Formula & Symmetry & Case & Functional & Remark & Result \\
\hline
Ba4ZnCd & Cmmm & -4.5% biaxial strain in the (001) plane, other dimensions held & PET-OMat-S (machine-learned potential) & without LO-TO splitting & top zone-centre optical mode 104 cm-1 \\
KBeSb & P6$_{3}$/mmc & - & EV93 & - & calculated band gap E$_{g}$ 1.00 eV \\
RbKCa$_{2}$Sb$_{2}$ & P4mm & - & r2SCAN+D3(BJ) & - & average ε$_{∞}$ 5.431; static refractive index n(0) averaged over directions 2.330 \\
ordered Si$_{0.5}$Sn$_{0.25}$Ge$_{0.25}$ & Cc & under uniaxial strain of -2% in the [001] direction & DFT-PBEsol & - & calculated smallest direct gap 0.296 eV \\